rev-vdW-DF2 run on InLiO (P4/mmm), neutral Li vacancy, 24-atom cell, from the pure elements (remark: doubtful: it includes the strain energy of another functional's geometry) finished: ΔE_f = 3.06 eV
PET-OMat-S (machine-learned potential) run on Th2CeO6 (Immm), neutral Th vacancy, 36-atom cell, from the pure elements finished: ΔE_f = 17.69 eV
PET-MAD-S 1.6 (machine-learned potential) run on Cu (Fm-3m), neutral Cu interstitial, 27-atom cell, from the pure elements finished: ΔE_f = 4.58 eV
PET-OMat-S (machine-learned potential) run on Al6WTi (C2/m, No. 12), neutral N interstitial, 24-atom cell, from the pure elements finished: ΔE_f = -0.11 eV
PET-OMat-S (machine-learned potential) run on W2SeTe3 (Pm, No. 6), neutral Se vacancy defect (site 1 of 2), 24-atom cell, from the pure elements (remark: doubtful: it includes the strain energy of another functional's geometry) finished: ΔE_f = 2.72 eV
LDA run on gahnite (zinc aluminate), neutral Al on the Zn site, 28-atom cell, from the pure elements (remark: doubtful: it includes the strain energy of another functional's geometry) finished: ΔE_f = -0.41 eV
PBE run on zinc blende indium nitride, neutral Cu interstitial, 32-atom cell, In-rich (remark: doubtful) finished: ΔE_f = 2.35 eV
MACE-MPA-0 (machine-learned potential) run on nonacobalt octasulfide (I4/mmm, No. 139), neutral S vacancy defect (4-fold site), 34-atom cell, S-rich finished: ΔE_f = 3.07 eV
LDA run on Zr3Se4Te2 (P3m1, No. 156), neutral Se vacancy defect (site 3 of 4), 36-atom cell, from the pure elements (remark: doubtful: it includes the strain energy of another functional's geometry) finished: ΔE_f = 3.81 eV
r2SCAN+rVV10 run on MoW2TaSe8 (Pmm2, No. 25), neutral native W interstitial, 24-atom cell, from the pure elements (remark: doubtful: the cells may differ in a second way, such as a distortion that only some of them made, so their differences needn't come from the stated change) finished: ΔE_f = 2.79 eV
LDA run on In4As3Sb (Cm), neutral H interstitial, 32-atom cell, from the pure elements (remark: doubtful: it includes the strain energy of another functional's geometry) finished: ΔE_f = 0.80 eV
PBE run on Al4InP5 (Cm, No. 8), neutral Al vacancy defect (site 1 of 4), 30-atom cell, from the pure elements (remark: doubtful) finished: ΔE_f = 4.84 eV
PBE run on Al2AsP (P-4m2, No. 115), neutral As on the P site, 32-atom cell, from the pure elements finished: ΔE_f = 0.29 eV
PET-OMat-S (machine-learned potential) run on Hf4CN3 (I4/mmm, No. 139), neutral N vacancy defect (site 1 of 2), 32-atom cell, from the pure elements finished: ΔE_f = 3.55 eV
r2SCAN run on GaAl4Sb5 (Imm2), neutral Sb-on-Al antisite (site 1 of 2), 30-atom cell, from the pure elements finished: ΔE_f = 2.07 eV
optB88-vdW run on Ga2InP3 (P63mc, No. 186), neutral In on the Ga site (site 2 of 2), 36-atom cell, from the pure elements (remark: doubtful: it includes the strain energy of another functional's geometry) finished: ΔE_f = 0.60 eV